Calculated properties

Within r2SCAN+U, Mn2O(PO4) in Pnma is found to have a theoretical least direct gap of 1.32 eV.
rocksalt EuS in Fm-3m was studied in HSE06 hybrid DFT, where its theoretical least direct gap equals 0.59 eV.
Within r2SCAN+rVV10, Sn3(P2O7)2 in P-1 is found to have a theoretical least direct gap of 3.97 eV and a theoretical band gap with spin-orbit coupling of 3.79 eV.
Within HSE06 hybrid DFT, CdPa2O6 in Immm is found to have a theoretical least direct gap of 4.25 eV, a theoretical band gap with spin-orbit coupling of 4.19 eV and a theoretical least direct gap with spin-orbit coupling of 4.19 eV.
Rb2Pd(NO2)2Cl2 in Cmce was studied in HSE06 hybrid DFT, where its theoretical least direct gap equals 3.29 eV and its theoretical band gap with spin-orbit coupling equals 3.19 eV.
Within HSE06 hybrid DFT, Cs2LiInAs2 in Ibam is found to have a theoretical least direct gap of 1.74 eV and a theoretical band gap with spin-orbit coupling of 1.59 eV.
Within HSE06 hybrid DFT, NaBaCdAs2 in C2/m is found to have a theoretical least direct gap of 0.57 eV, a theoretical band gap with spin-orbit coupling of 0.46 eV and a theoretical least direct gap with spin-orbit coupling of 0.56 eV.
FeOF in P4_12_12 was studied in HSE06 hybrid DFT, where its theoretical least direct gap equals 3.60 eV.
Tl2CaMnI6 in R3 was studied in r2SCAN+U+rVV10, where its theoretical least direct gap equals 3.45 eV and its theoretical band gap with spin-orbit coupling equals 2.98 eV.
C12H7Cl3 in Cc was studied in HSE06 hybrid DFT, where its theoretical least direct gap equals 4.36 eV and its theoretical band gap with spin-orbit coupling equals 4.04 eV.
C6H24Cl6N3Sb in P-1 was studied in HSE06 hybrid DFT, where its theoretical least direct gap equals 4.60 eV, its theoretical band gap with spin-orbit coupling equals 4.50 eV and its theoretical least direct gap with spin-orbit coupling equals 4.50 eV.
Within HSE06 hybrid DFT, C24H28O11S2 in C2 is found to have a theoretical least direct gap of 5.24 eV and a theoretical band gap with spin-orbit coupling of 5.12 eV.
FrAgPaSe3 in Cmcm was studied in HSE06 hybrid DFT, where its theoretical least direct gap equals 2.64 eV.
Cs2WBr2F4 in I4/mmm was studied in HSE06 hybrid DFT, where its theoretical least direct gap equals 2.47 eV.
Within HSE06 hybrid DFT, La2Ti2O5S2 in I4/mmm is found to have a theoretical least direct gap of 2.07 eV and a theoretical band gap with spin-orbit coupling of 2.00 eV.
C12H9ClN4O6 in P2_1 was studied in HSE06 hybrid DFT, where its theoretical least direct gap equals 2.87 eV and its theoretical band gap with spin-orbit coupling equals 2.87 eV.
Within HSE06 hybrid DFT, K3CoCl5 in I4/mcm is found to have a theoretical least direct gap of 4.57 eV.
Within r2SCAN meta-GGA, AgGeO(AsO4) in C2/c is found to have a theoretical least direct gap of 1.21 eV.
Within HSE06 hybrid DFT, Cu2CmO4 in I4_1/a is found to have a theoretical least direct gap of 1.81 eV and a theoretical band gap with spin-orbit coupling of 1.72 eV.
Within HSE06 hybrid DFT, Rb3IO5 in Cmcm is found to have a theoretical least direct gap of 3.91 eV, a theoretical band gap with spin-orbit coupling of 3.91 eV and a theoretical least direct gap with spin-orbit coupling of 3.91 eV.
SrDyIO6 in P-31c was studied in HSE06 hybrid DFT (remark: 4f levels left out), where its theoretical least direct gap equals 4.63 eV, its theoretical band gap with spin-orbit coupling equals 4.53 eV and its theoretical least direct gap with spin-orbit coupling equals 4.61 eV.
Within HSE06 hybrid DFT, Rb2CePuSe4 in P2/m is found to have a theoretical least direct gap of 2.26 eV.
Ni2(SeO3)F2 in Pnma was studied in HSE06 hybrid DFT, where its theoretical least direct gap equals 5.01 eV.
BaV2O6 in P-31m was studied in HSE06 hybrid DFT, where its theoretical least direct gap equals 3.12 eV and its theoretical band gap with spin-orbit coupling equals 2.84 eV.
Within HSE06 hybrid DFT, TiTa3(PO4)6 in P1 is found to have a theoretical least direct gap of 2.08 eV and a theoretical band gap with spin-orbit coupling of 1.99 eV.
Within HSE06 hybrid DFT, Cu2ZrS3 in C2/m is found to have a theoretical least direct gap of 1.47 eV and a theoretical band gap with spin-orbit coupling of 1.39 eV.
K3Ag3Ta2S8 in C2/c was studied in HSE06 hybrid DFT, where its theoretical least direct gap equals 3.21 eV, its theoretical band gap with spin-orbit coupling equals 3.19 eV and its theoretical least direct gap with spin-orbit coupling equals 3.20 eV.
Within HSE06 hybrid DFT, layered perovskite NaYTiO4 in Pbcm is found to have a theoretical least direct gap of 4.15 eV and a theoretical band gap with spin-orbit coupling of 4.14 eV.
RbSrNpCl6 in P-31c was studied in HSE06 hybrid DFT, where its theoretical least direct gap equals 3.88 eV.
Cs4KReO6 in C2/m was studied in HSE06 hybrid DFT, where its theoretical least direct gap equals 3.63 eV, its theoretical band gap with spin-orbit coupling equals 3.51 eV and its theoretical least direct gap with spin-orbit coupling equals 3.59 eV.
Within r2SCAN+rVV10, K2Ag2TiTe4 in C222 is found to have a theoretical least direct gap of 1.10 eV and a theoretical band gap with spin-orbit coupling of 0.98 eV.
Within HSE06 hybrid DFT, Na4MoO2N2 in P-1 is found to have a theoretical least direct gap of 3.56 eV and a theoretical band gap with spin-orbit coupling of 3.49 eV.